Simulation summary

Formula & Symmetry & Theory & Heat of formation [eV atom⁻¹] \\
\hline
Mg3Hg12WSe16 & I-43m & r2SCAN+rVV10 & -0.36 \\
tetragonal Mo$_{2}$Ni & I4/mmm & DFT-r2SCAN & 0.08 \\
rhombohedral F$_{6}$HgSn & R$\bar{3}$ & r2SCAN+rVV10 & -2.33 \\
Sr4Sn11ReO16 & P1, No. 1 & DFT-r2SCAN & -1.72 \\